{"formula": "HfTaN", "sg": "Pmn2_1, #31", "xc": "DFT-LDA", "near-Fermi-level density of states (DOS, window half-width ≈ 0.2 eV) [states/eV per atom]": 0.271}
{"formula": "HfGeS2", "sg": "R-3m, #166", "case": "cell parameters taken from HfSnS2", "xc": "rev-vdW-DF2", "near-Fermi-level density of states (DOS, window half-width ≈ 0.2 eV) [states/eV per atom]": 0.466, "average Fermi velocity [10⁵ m/s]": 6.180}
{"formula": "TaTi3Mo4", "sg": "Pmmm, #47", "xc": "HSE12s", "near-Fermi-level density of states (DOS, window half-width ≈ 0.2 eV) [states/eV per atom]": 1.281}
{"formula": "Ir3CuAl4", "sg": "P4/mmm, #123", "xc": "DFT-LDA", "near-Fermi-level density of states (DOS, window half-width ≈ 0.2 eV) [states/eV per atom]": 0.224}
{"formula": "Mg3PdAl3Ge2", "sg": "P-62m, #189", "xc": "DFT-LDA", "near-Fermi-level density of states (DOS, window half-width ≈ 0.2 eV) [states/eV per atom]": 0.199}
{"formula": "Pd3AgCu2", "sg": "P-3m1, #164", "xc": "r²SCAN", "near-Fermi-level density of states (DOS, window half-width ≈ 0.2 eV) [states/eV per atom]": 0.440, "orientationally averaged unscreened plasma frequency [eV]": 6.424, "ab-plane unscreened plasma frequency [eV]": 6.731, "Drude ħω_p (c-axis component) [eV]": 5.761, "direction-averaged ρλ [10⁻¹⁶ Ω m²]": 8.918, "resistivity–mean free path product in the basal plane [10⁻¹⁶ Ω m²]": 7.626}
{"formula": "scandium digermanide", "sg": "Cmcm, #63", "case": "(001) plane strained biaxially by -1%", "xc": "HSE12s", "near-Fermi-level density of states (DOS, window half-width ≈ 0.2 eV) [states/eV per atom]": 0.316, "strain-induced change in total energy [meV atom⁻¹]": 2.021, "average in-plane stress (tensile positive) [GPa]": -1.816}
{"formula": "VSn", "sg": "P6/mmm, #191", "xc": "r²SCAN", "near-Fermi-level density of states (DOS, window half-width ≈ 0.2 eV) [states/eV per atom]": 0.772, "orientationally averaged unscreened plasma frequency [eV]": 2.872, "ab-plane unscreened plasma frequency [eV]": 3.308, "Drude ħω_p (c-axis component) [eV]": 1.689, "direction-averaged ρλ [10⁻¹⁶ Ω m²]": 17.30, "resistivity–mean free path product in the basal plane [10⁻¹⁶ Ω m²]": 13.23}
{"formula": "MgTiPt6", "sg": "P4/mmm, #123", "xc": "r²SCAN", "near-Fermi-level density of states (DOS, window half-width ≈ 0.2 eV) [states/eV per atom]": 0.613}
{"formula": "Ba2Mg", "sg": "I4/mmm, #139", "xc": "HSE", "near-Fermi-level density of states (DOS, window half-width ≈ 0.2 eV) [states/eV per atom]": 0.972, "average Fermi velocity [10⁵ m/s]": 4.201, "Voigt–Reuss–Hill shear modulus [GPa]": 8.29, "VRH-averaged elastic modulus E [GPa]": 20.27, "elastic stiffness constant C11 [GPa]": 21.22, "elastic stiffness constant C12 [GPa]": 7.92}
{"formula": "W2RuNi", "sg": "P4/mmm, #123", "xc": "HSE", "near-Fermi-level density of states (DOS, window half-width ≈ 0.2 eV) [states/eV per atom]": 0.399, "average Fermi velocity [10⁵ m/s]": 6.792, "Voigt–Reuss–Hill shear modulus [GPa]": 143.3, "VRH-averaged elastic modulus E [GPa]": 373.3, "elastic stiffness constant C11 [GPa]": 422.3, "elastic stiffness constant C12 [GPa]": 315.9}
{"formula": "HfIr2Ga", "sg": "I4/mmm, #139", "case": "-2.4% (001) biaxial strain, out-of-plane dimension fixed", "xc": "r2SCAN+D3(BJ)", "near-Fermi-level density of states (DOS, window half-width ≈ 0.2 eV) [states/eV per atom]": 0.219, "average Fermi velocity [10⁵ m/s]": 9.335, "strain-induced change in total energy [meV atom⁻¹]": 31.77, "average in-plane stress (tensile positive) [GPa]": -14.54}
{"formula": "NbWV4", "sg": "F-43m, #216", "xc": "TPSS", "near-Fermi-level density of states (DOS, window half-width ≈ 0.2 eV) [states/eV per atom]": 0.487}
{"formula": "ScAuAg", "sg": "I4mm, #107", "case": "-1% uniaxial deformation along [110]", "xc": "HSE12s", "near-Fermi-level density of states (DOS, window half-width ≈ 0.2 eV) [states/eV per atom]": 0.287, "average Fermi velocity [10⁵ m/s]": 6.655, "strain-induced change in total energy [meV atom⁻¹]": 1.104, "stress along the uniaxial loading direction (positive for tension) [GPa]": -1.957}
{"formula": "HfTa3CN3", "sg": "P3m1, #156", "xc": "WC", "near-Fermi-level density of states (DOS, window half-width ≈ 0.2 eV) [states/eV per atom]": 0.372}
{"formula": "As3BN4", "sg": "P-43m, #215", "case": "cell parameters taken from In3BN4", "xc": "r²SCAN", "near-Fermi-level density of states (DOS, window half-width ≈ 0.2 eV) [states/eV per atom]": 0.553}